- boundary diffusion of interstitial F along the [001]-axis Σ5 (310) symmetric tilt grain boundary in CsCl-type IrAl: DFT-r2SCAN (remark: not checked against measurements) segregation energy from the same defect in bulk IrAl (negative if bound) -3.84 eV